First-principles data

Compound  Symmetry  System  Functional  Remark  Result
monoclinic hafnium oxide  P21/c  point defect Br_{O}, ground-state structure at each charge state q  r2SCAN  not checked against measurements  lowest eigenvalue of the elastic dipole tensor in charge state +1, with the Fermi level at the VBM (positive for lattice expansion) -0.6 eV; intermediate principal value of the force dipole tensor (elastic dipole, positive for dilation of the crystal) in the +1 charge state, E_F at the valence band top 9.4 eV; largest principal value of the elastic dipole tensor in charge state +1 with the Fermi level at the VBM (positive for lattice expansion) 29.1 eV
elementary step Ti(N(CH3)2)2Cl2* + AlCl3* → Ti(N(CH3)2)2Cl* + AlCl4* over the Al-terminated (110) surface of γ-TiAl  -  -  harmonic transition-state theory on optB88-vdW//rev-vdW-DF2  the same calculation in rev-vdW-DF2 missed its lab check on barriers; further bonds break past the saddle  log10 of the site-normalized forward rate constant in s⁻¹ at unit coverages, 200 °C 2.1; log10 of the site-normalized forward rate constant in s⁻¹ at unit coverages, 300 °C 4.0; log10 of the site-normalized forward rate constant in s⁻¹ at unit coverages, 400 °C 5.2; log₁₀(k_−1/s⁻¹), reverse step, per site with θ = 1 for each reacting adsorbate, T = 300 °C 7.0
substitutional P impurity at a lattice site 4.6 Å beneath the (10-10) surface of Ru  -  -  rev-vdW-DF2  this method missed its lab check on pure metals  substitution energy of P for Ru (P referenced to gas-phase PH3 minus 3/2 H2, Ru to solid Ru) 0.29 eV
the gas-phase reaction MoCl5 + Si(NH2)(OSiH3)3 → Mo(NH2)Cl4 + SiCl(OSiH3)3  -  second reactant: a molecular model of an amino group on oxide; surface modeled: silicon oxynitride  PW6B95-D3(BJ)//ωB97X-D3(BJ)  not checked against measurements  Δ‡H at 298 K (doublet PES, referenced to separated reactants) -1.1 kJ mol⁻¹
La-substituted Al site in an a-Al2O3 stack with W(110) electrodes on both sides and 6.2 more O per square nanometre  -  in the a-Al2O3 dielectric, 9.5 Å from the terminating plane of the electrode at interface 1, first shell of 5 O, density per area 8.8×10¹³ cm⁻²  r2SCAN  one site in one model; includes a wider rearrangement of the stack; not checked against measurements  formation energy at the electrode's Fermi level (against double hcp La and fcc Al) -0.98 eV
adsorbed cyclo[CH2CH2CH2CH2CH2CH2CH2CH] on the Si-terminated IrSi(011) surface (axes b < a < c)  -  -  r²SCAN+rVV10//rev-vdW-DF2  the same calculation in rev-vdW-DF2 missed its lab check  formation energy (reference species: CH4(g), H2(g)) 5.36 eV
gaseous ClO3  -  name: chlorine trioxide  ωB97M-V//ωB97X-D3(BJ)  not checked against measurements  vertical ionisation energy (VIE) 12.15 eV; IP_ad 11.05 eV; EA_vert 3.41 eV; vertical photodetachment energy of the anion 4.53 eV
SiBr3Cl* → SiBr3* + Cl* on the Si/Ti-terminated C54-TiSi2(131) surface (lattice parameters a < b < c)  -  -  harmonic transition-state theory on optB88-vdW//rev-vdW-DF2  the same calculation in rev-vdW-DF2 missed its lab check on barriers; it probably has a faster way to split; only an estimate, as no saddle converged; a reactant or product has no intact minimum  log₁₀(k_−1/s⁻¹), reverse step, per site with θ = 1 for each reacting adsorbate, T = 300 °C -9.4
amorphous Al2SiO5  -  one triplet O2 molecule, at one cell's lowest site, centred 2.72 Å from the nearest atom of the undisturbed glass, closest contact O to Al 2.67 Å, at rest  r²SCAN+rVV10  a learned potential made the glass; the search can miss sites where the gas takes an electron or reacts  harmonic vibrational frequency of the guest's highest mode with the glass atoms frozen 1620 cm⁻¹; harmonic wavenumber ν̃ of the 2nd highest guest mode in a rigid glass matrix 170 cm⁻¹; guest harm. vib. freq. (3rd highest, glass fixed) 110 cm⁻¹; 4th highest guest harmonic frequency in the frozen-host approximation 100 cm⁻¹; 5th highest guest harmonic frequency in the frozen-host approximation 70 cm⁻¹
fluorine substituting for oxygen in amorphous indium gallium oxide with In:Ga = 3:1  -  O position with first-shell Ga at 1.84, 1.88 Å and In at 2.18 Å in the undefected host, E_F at the CB minimum, (1/2)F2 and (1/2)O2 as energy references  HISS  a learned potential made the glass; not checked against measurements; one site in one model; in a larger cell the conduction band may take its electrons  defect formation energy E^f[X^q] for q = -1 1.27 eV
gas-phase dissociative ionization e⁻ + Al(CH2tBu)Cl2 → Al(CH2tBu)Cl + Cl⁺ + 2 e⁻  -  -  ωB97M-V//ωB97X-D3(BJ)  not checked against measurements  thermodynamic threshold (T = 0 K) 18.16 eV
Hf0.5Zr0.5O2:(Sc,Ta) in the polar Pca2₁ phase, on 3.12% and 3.12% of cation sites respectively  -  all stresses relaxed to zero, one SQS model Hf15Zr15ScTaO64, homogeneous (not domain-wall) switching with polar and spacer layers swapped  r2SCAN  not checked against measurements  ΔE between final and initial polarization states, E_final − E_initial, with dopants kept on their original sites -0.2 meV per formula unit; spontaneous polarization P_s (half the switched charge along c) 51.8 μC/cm2
free pair of neutral phosphorus and selenium atoms  -  lowest-energy state found, zero impact parameter, as a function of c.m. collision energy  scalar-relativistic PBE0  not checked against measurements  closest-approach distance at 1 eV 1.611 angstrom; closest-approach distance at 3 eV 1.555 angstrom; closest-approach distance at 10 eV 1.430 angstrom; closest-approach distance at 30 eV 1.244 angstrom; closest-approach distance at 100 eV 0.973 angstrom; closest-approach distance at 300 eV 0.722 angstrom
vacancy-compensated Cd-doped Hf0.5Zr0.5O2 in the antipolar Pbca structure, 3.12% Cd on cation sites, 1.56% V_O on O sites  -  zero stress, one Zr16Hf15CdO63 special quasirandom structure (SQS)  r2SCAN  not checked against measurements  relative energy (polar Pca2_1 phase = 0) -11.6 meV per formula unit
clean Ge(001)-(2×1)  -  reaction Ge2H6(g) → Ge2H5* + H* (dissociative adsorption) at neighbouring atoms of two dimers in one row (bare Ge and bare Ge), slab model with a 2.56 nm² lateral cell  HSE06-D3(BJ)//r²SCAN+rVV10  not checked against measurements  adsorption energy of the reactant before it reacts (negative values mean binding) -0.79 eV; reaction energy from separated reactants to product -1.80 eV
a Ge dangling bond (backed by two Ge and one O) near the interface of SiO2 on Ge(001)  -  0.6 Å into the Ge from interface 1  r2SCAN  one site in one model; shallow levels aren't counted  thermodynamically stable charge state across the entire band gap of Ge -1 e